Simulation summary

The band of the twist of SiH2 bonded to Ge and Si (mixed with the rock of SiH3 bonded to Si; wag of SiH2 bonded to Ge and Si; one mode per cell) at the reacting site after the step Si2H6(g) → Si2H5* + H* (at neighbouring atoms of two dimers in one row (bare Ge and bare Ge)) on clean Ge(001)-2×1 (2.6 nm² cell) was studied in r2SCAN+rVV10 (remark: not checked against measurements; this method's intensities are noisy on Si and Ge, and weak ones by twofold or more; the product may have lower forms), where its infrared intensity (per cell, field normal to the surface) equals 4.4 km/mol.
Within r2SCAN+rVV10, WF6 adsorbed on bare Al(111) (coverage 0.91 per nm², intact) (remark: this method missed its lab check; partly dissociated, with a bond stretched by over 18%; at best metastable, as a reacted form is lower in r2SCAN+rVV10) is found to have an adsorption energy (negative if bound) of -1.38 eV.
Within r2SCAN+rVV10, the reaction O-H* + SiH3(NiPr2) → O-SiH2(NiPr2)* + H2 (first ligand exchange) on amorphous SiO2 surface with 4.1 OH groups per square nanometer (A_cell = 1.45 nm²) (remark: one patch of a glass that a learned potential made; charges from the smooth valence density) is found to have a Bader charge of the reacting O atom at the transition state of -1.51 e and a Bader charge of the reacting Si atom at the transition state of 2.74 e.
The initial uptake of tetrakis(dimethylamido)hafnium after the inhibitor (dimethylamino)trimethylsilane (100 Pa; a full layer wherever it stays) on bare Co(0001) vs. a-HfO2 (6.7 OH/nm²) (p_precursor = 10 Pa) was studied in transition-state theory on optB88-vdW//r2SCAN+rVV10 (no better than guessing on published processes) (remark: r2SCAN+rVV10 missed its lab check on sticking probabilities; first steps on ideal surfaces, not a film's selectivity; one patch of a glass that a learned potential made; the limits are for a further step that takes 1 s or no time; this approach missed its lab check on selectivity; uptake on Co(0001) may be too high; uptake on HfO2 is rough), where its lower limit of log10 of the uptake rate on Co(0001) over that on HfO2 (150 °C) equals -8.5 and its upper limit of log10 of the uptake rate on Co(0001) over that on HfO2 (150 °C) equals 4.4.
Within HSE06+D3(BJ)//r2SCAN+rVV10, a 4-atom Ta cluster on CH3-terminated Si(111), with one CH3 per top-layer Si atom (before reaction with the surface) (remark: the same calculation in r2SCAN+rVV10 missed its lab check; may include a change of the surface itself; rests on an intact structure that is metastable against reacting with the surface) is found to have an energy of the heaped or upright form less the flat-lying form of -1.01 eV.
a free-standing Hf0.5Zr0.5O2 slab (parent phase: polar orthorhombic Pca21, orientation: (001), cation layers: 6) (polar axis c, Hf and Zr in alternate planes, at -1.5% biaxial strain, with 1 × (OH⁻ added on the positive face and H⁺ added on the negative face) per 26 Å² cell) was studied in HSE06 on r2SCAN+rVV10 geometries (remark: not checked against measurements; sensitive to the arrangement of H; the k-mesh can miss a band edge), where its electron affinity (from the bulk band edge, polarization's positive face) equals 1.79 eV and its electron affinity (from the bulk band edge, polarization's negative face) equals 2.18 eV.
zinc-blende SiC (3C, F-43m) with 3.12% Ge substitution on the C sublattice (1.5×10²¹ dopants/cm³) (non-SOC calculation, ordered array of neutral impurities, host at its undoped r2SCAN lattice constants) was studied in TASK on r2SCAN geometries (remark: not checked against measurements), where its number of free carriers per dopant in the host's bands equals 0.00.
adsorbed cyclo[C(C(CH3)2)CHCHC(CH3)(O)CHCH] on the Ru(10-11) surface was studied in optB88-vdW//rev-vdW-DF2 (remark: the same calculation in rev-vdW-DF2 missed its lab check), where its formation energy (against CH4(g), H2O(g) and H2(g)) equals 6.38 eV.
Within HSE06 on r2SCAN geometries, an O atom (bonded to 2 In and 1 Ga; 3.57 Å from the defect) at interstitial H (charge +1; as a hydroxyl; nearest metals In at 2.5 Å, In at 2.6 Å, In at 2.7 Å, Zn at 2.9 Å and Ga at 3.2 Å) in underdense amorphous InGaZnO4 of density 4.75 g/cm³ (remark: such values missed their lab check; a learned potential made the glass) is found to have a quadrupole coupling C_Q of ¹⁷O of 5.20 MHz.
oxygen vacancy near the a-Al2O3/a-InGaZnO4 interface (distance to interface 2 = 4.2 Å, in a-Al2O3, Al coordination number 3) was studied in HSE06 (remark: one site in one model), where its net spin moment (charge state +1) equals 1 μB, its shortest distance across the vacancy, Al-Al (charge state +1) equals 2.99 Å and its largest Hirshfeld spin of one atom, on Al (charge state +1) equals 0.45 μB.
Within transition-state theory on r2SCAN+rVV10, aniline adsorbed on amorphous HfO2 with 6.7 F per nm² (1.19 nm² cell) (remark: not checked against measurements; includes a rearrangement of the surface; one patch of a glass that a learned potential made; the slab has a lower form) is found to have a Arrhenius activation energy of molecular desorption (250 °C) of 1.41 eV, a log10 of the prefactor of molecular desorption in s⁻¹ (250 °C) of 17.5, a log10 of the rate constant of molecular desorption in s⁻¹ (150 °C) of 0.7, a log10 of the rate constant of molecular desorption in s⁻¹ (250 °C) of 3.9, a log10 of the rate constant of molecular desorption in s⁻¹ (350 °C) of 6.1 and a log10 of the rate constant of molecular desorption in s⁻¹ (450 °C) of 7.7.
Within r2SCAN+SOC + Boltzmann transport with a constant mean free path, TiP-type PZr (r2SCAN-relaxed structure) (remark: the same calculation in r2SCAN missed its lab check) is found to have an apparent carrier density from the size of the mean Hall coefficient at 295 K of 0.584 ×10²² cm⁻³ and a Hall mobility at 295 K per nm of mean free path of 4.16 cm²/(V s).